DFT results

## barium lead oxide [Pm-3m], lattice parameters set to BaMoO3 values
r²SCAN results
remark: doubtful: the gap is so narrow that the bands may be crossed or inverted
calculated smallest direct gap: 1.573 eV

## 4H-SiC [P63mc], +1.5% biaxial strain in the (0001) plane
HSE06@PBE results
calculated smallest direct gap: 4.400 eV
experimental value: unstrained SiC (cubic, F-43m): smallest direct gap 6.0 eV (300 K)

## Ba2SnTiO6 [Fm-3m], (001) in-plane biaxial strain of +2%
PBE0 results
calculated smallest direct gap: 4.707 eV

## ordered Sc0.5Al0.5BN2 [P3m1]
r²SCAN results
calculated smallest direct gap: 2.279 eV